{"formula": "aqueous [Ni(SO4)(H2O)5]", "case": "octahedral, triplet, ligand bound by 1 sulfuryl O; ligand, in any protonation state: sulfate", "xc": "B3LYP-D4/C-PCM with no outer waters", "oxygen–hydrogen bond length for the most positive hydrogen [angstrom]": 0.971, "zero-point energy (ZPE) [kJ mol⁻¹]": 373.0, "Ni coordination number": 6}
{"formula": "[Au(C2H3N3)(OH)(H2O)2]2+ cation in aqueous media", "case": "square planar, singlet, ligand bound by 1 ring N, protonated at ring N; ligand, in any protonation state: 1,2,4-triazole", "xc": "B3LYP-D4/C-PCM with no outer waters", "oxygen–hydrogen bond length for the most positive hydrogen [angstrom]": 0.979, "zero-point energy (ZPE) [kJ mol⁻¹]": 335.0, "Au coordination number": 4}
{"formula": "aqueous species Ba(C2H4O7P2)(H2O)6²⁻", "case": "distorted capped square antiprismatic, singlet, ligand bound by 3 phosphoryl O, protonated at alcohol O; ligand, in any protonation state: 1-hydroxyethane-1,1-diphosphonate", "xc": "B3LYP-D4/C-PCM with no outer waters", "oxygen–hydrogen bond length for the most positive hydrogen [angstrom]": 0.970, "zero-point energy (ZPE) [kJ mol⁻¹]": 590.7, "Ba coordination number": 9}
{"formula": "[Al(C6H5O)(H2O)5]2+ cation in aqueous media", "case": "octahedral, singlet, ligand bound by 1 phenolic O; ligand, in any protonation state: phenolate", "xc": "B3LYP-D4/C-PCM with no outer waters", "oxygen–hydrogen bond length for the most positive hydrogen [angstrom]": 0.973, "zero-point energy (ZPE) [kJ mol⁻¹]": 582.3, "Al coordination number": 6}
{"formula": "[Zr(NO3)(OH)3(H2O)2] in aqueous solution", "case": "distorted octahedral, singlet, ligand bound by 1 O; ligand, in any protonation state: nitrate", "xc": "B3LYP-D4/C-PCM with no outer waters", "oxygen–hydrogen bond length for the most positive hydrogen [angstrom]": 0.971, "zero-point energy (ZPE) [kJ mol⁻¹]": 263.1, "Zr coordination number": 6}
{"formula": "aqueous [VF(OH)(H2O)4]⁺", "case": "octahedral, triplet", "xc": "B3LYP-D4/C-PCM with no outer waters", "oxygen–hydrogen bond length for the most positive hydrogen [angstrom]": 0.972, "zero-point energy (ZPE) [kJ mol⁻¹]": 299.0, "V coordination number": 6}
{"formula": "[Co(CH2N5)(OH)(H2O)3] in aqueous solution", "case": "trigonal bipyramidal, quartet, ligand bound by 1 ring N; ligand, in any protonation state: 5-aminotetrazolate", "xc": "B3LYP-D4/C-PCM with no outer waters", "oxygen–hydrogen bond length for the most positive hydrogen [angstrom]": 0.971, "zero-point energy (ZPE) [kJ mol⁻¹]": 367.8, "Co coordination number": 5}
{"formula": "[La(NO3)(H2O)7]2+ cation in aqueous media", "case": "square antiprismatic, singlet, ligand bound by 1 O; ligand, in any protonation state: nitrate", "xc": "B3LYP-D4/C-PCM with no outer waters", "oxygen–hydrogen bond length for the most positive hydrogen [angstrom]": 0.971, "zero-point energy (ZPE) [kJ mol⁻¹]": 476.4, "La coordination number": 8}
{"formula": "[In(C2H3O2)2(H2O)4]⁺ dissolved in water", "case": "octahedral, singlet, ligand bound by 2 carboxyl O; ligand, in any protonation state: acetate", "xc": "B3LYP-D4/C-PCM with no outer waters", "oxygen–hydrogen bond length for the most positive hydrogen [angstrom]": 0.973, "zero-point energy (ZPE) [kJ mol⁻¹]": 527.2, "In coordination number": 6}
{"formula": "aqueous species WO(OH)5²⁻", "case": "geometry: octahedral, multiplicity: 2", "xc": "B3LYP-D4/C-PCM with no outer waters", "oxygen–hydrogen bond length for the most positive hydrogen [angstrom]": 0.969, "zero-point energy (ZPE) [kJ mol⁻¹]": 173.4, "W coordination number": 6}
{"formula": "aqueous [Fe(OH)2(H2O)4]⁺", "case": "distorted octahedral, sextet", "xc": "B3LYP-D4/C-PCM with no outer waters", "oxygen–hydrogen bond length for the most positive hydrogen [angstrom]": 0.972, "zero-point energy (ZPE) [kJ mol⁻¹]": 323.4, "Fe coordination number": 6}
{"formula": "aqueous species SnCl2(OH)4²⁻", "case": "octahedral structure, 2S + 1 = 1", "xc": "B3LYP-D4/C-PCM with no outer waters", "oxygen–hydrogen bond length for the most positive hydrogen [angstrom]": 0.969, "zero-point energy (ZPE) [kJ mol⁻¹]": 138.2, "Sn coordination number": 6}
{"formula": "[ReO3(OH)(H2O)] in aqueous solution", "case": "distorted trigonal bipyramidal, singlet", "xc": "B3LYP-D4/C-PCM with no outer waters", "oxygen–hydrogen bond length for the most positive hydrogen [angstrom]": 0.975, "zero-point energy (ZPE) [kJ mol⁻¹]": 125.7, "Re coordination number": 5}
{"formula": "aqueous [Ge(C2H4NO2)(OH)3(H2O)]", "case": "distorted octahedral, singlet, ligand bound by 1 amine N and 1 carboxyl O; ligand, in any protonation state: glycinate", "xc": "B3LYP-D4/C-PCM with no outer waters", "oxygen–hydrogen bond length for the most positive hydrogen [angstrom]": 0.972, "zero-point energy (ZPE) [kJ mol⁻¹]": 359.1, "Ge coordination number": 6}
{"formula": "[Ba(C5H7O2)(H2O)7]⁺ dissolved in water", "case": "distorted tricapped trigonal prismatic, singlet, ligand bound by 2 carbonyl O; ligand, in any protonation state: acetylacetonate", "xc": "B3LYP-D4/C-PCM with no outer waters", "oxygen–hydrogen bond length for the most positive hydrogen [angstrom]": 0.970, "zero-point energy (ZPE) [kJ mol⁻¹]": 717.7, "Ba coordination number": 9}
{"formula": "[In(C3H3NS)(H2O)5]3+ in water", "case": "octahedral, singlet, ligand bound by 1 ring N; ligand, in any protonation state: thiazole", "xc": "B3LYP-D4/C-PCM with no outer waters", "oxygen–hydrogen bond length for the most positive hydrogen [angstrom]": 0.974, "zero-point energy (ZPE) [kJ mol⁻¹]": 475.8, "In coordination number": 6}